formula  space group  case  functional  result
Mg2La3Al7  R-3m  neutral La vacancy (20-fold site), 48-atom cell  HSE06 hybrid DFT  near-Fermi-level density of states (DOS, window half-width ≈ 0.4 eV) 0.297 states/eV per atom
NiNb₃Ta₂  R3̄m  -  HSE12  calculated energy gap 0.00 eV
WTiMo2Se7S  P1  middle pair  rVV10  near-Fermi-level density of states (DOS, window half-width ≈ 0.4 eV) 0.388 states/eV per atom
RhCoF₆ (112̄0) surface  R3̄  thickness t = 5.0 Å  PBEsol+SOC  work function φ 7.49 eV